When N at the Σ9 symmetric tilt GB in bcc Mo with boundary plane (114) and tilt axis [1-10] (interstitial site, solute coverage 2.37 atoms/nm²) is calculated with LAK + Landauer transport (remark: the same calculation in r2SCAN missed its lab check on pure metals' clean boundaries; may not be converged), the solute-induced increase in specific grain boundary resistance is 0.086 fΩ m², the ASR (area-specific resistance) is 1.04 fΩ m², the mean reflection coefficient for electrons is 55.3 % and the Landauer conductance per unit area is 0.5303 ×10¹⁵ S/m².
We ran transition-state theory on HSE06-D3(BJ)//r2SCAN+rVV10 on the reaction Mo(CO)6 → Mo(CO)5* + CO at a full inhibitor layer of acetylacetone (enol) (bound by Hacac + NH2* → C5H7O2* + NH3; 3.4 per nm²), less one molecule per cell, on amorphous Si3N4 surface with 4.3 NH2 nm⁻² and 4.3 NH nm⁻² (1.16 nm² surface unit cell, gas-phase pressure of 10 Pa) (remark: not checked against measurements; from a constrained structure, not a true saddle; its edge-sharing tetrahedra may be unusually reactive; one patch of a glass that a learned potential made; the slab has a lower form; with estimated vibrations) and found that its log10 of the net rate per site in s⁻¹ at 150 °C, ignoring competing reactions is -18.7, its log10 of the net rate per site in s⁻¹ at 250 °C, ignoring competing reactions is -15.2 and its log10 of the net rate per site in s⁻¹ at 350 °C, ignoring competing reactions is -12.8.
We ran rev-vdW-DF2 on Pt(PF3)2 adsorbed on Si-terminated PtSi(011) (axes b < a < c) and found that its net adsorbate charge (Bader partitioning of the electron density) is -0.45 e, its adsorption-induced work function shift Δφ for a surface area of 1.58 nm² per adsorbate is -0.07 eV and its wavenumber of the stiffest harmonic adsorbate mode is 859 cm^-1.
We ran r2SCAN+rVV10 on a full inhibitor layer of ethanol (bound by EtOH + OH* → C2H5O* + H2O) on a-Ta2O5 with an OH site density of 4.7 sites/nm² (1.27 nm² periodic slab, molecular surface concentration 4.7 nm⁻²) (remark: this method missed its lab check on layers' densities and losses; one patch of a glass that a learned potential made; the slab has a lower form) and found that its average reaction energy per molecule is -0.23 eV and its reaction energy for returning the most weakly bound molecule to the layer is 0.09 eV.
When [Hg(C2O4)(H2O)3] dissolved in water (distorted square pyramidal, singlet, ligand bound by 2 carboxyl O; ligand, in any protonation state: oxalate) is calculated with B3LYP-D4/C-PCM with no outer waters, the highest ν_harm is 3821 cm^-1.
When gaseous AuCl(CO) (name: carbonylchlorogold) is calculated with ωB97M-V without VV10//ωB97X-D3(BJ) (remark: not checked against measurements), the mean static electronic polarizability volume α′ is 9.01 Å^3.
When an N atom (in C6H19N2Si, which has no bond to the surface; bonded to 2 C and Si) of reacted SiMe2(NMe2)2 (turned into C6H19N2Si (with H from the slab, with no bond to the surface)) on TiN(111), with a full layer of O in the places of the next N, and H on one O in three (coverage 1.08 per nm²) is calculated with r2SCAN ΔSCF on r2SCAN+rVV10 geometries (remark: its lab check passed, but had no case like this; an idealized termination; other products may be lower; the hole is probably overscreened in this small cell; a charge-transfer final state, so the main line may lie higher), the N 1s binding energy (referenced to the Fermi level, calibrated to one measured line) is 400.79 eV, the N 1s core-level shift with respect to the substrate line is 3.57 eV and the final-state contribution to the N 1s core-level shift relative to the substrate peak is 2.48 eV.
We ran DD-r2SCAN on Zr on Al's site in wurtzite AlN (P63mc) (net spin 1 μB at charge 0 and 2 μB at charge -1) and found that its generalized coordinate change ΔQ, charge states 0/-1 is 1.66 amu^½ Å and its ΔR_max between charge states 0 and -1 is 0.15 Å.